- TiMoN2 (Pmmn), dilute Ge solute: DFT (r2SCAN) heat of solution of germanium on the nitrogen sublattice 5.75 eV, enthalpy of solution of Ge substituting for N at the solubility limit 6.37 eV, misfit volume of substitutional germanium on the nitrogen sublattice 13.5 Å³
- monoclinic Zr5HfN5 (C2/m), dilute Ge solute: DFT (r2SCAN) heat of solution of germanium on the nitrogen sublattice 1.79 eV, enthalpy of solution of Ge substituting for N at the solubility limit 3.93 eV, misfit volume of substitutional germanium on the nitrogen sublattice 17.4 Å³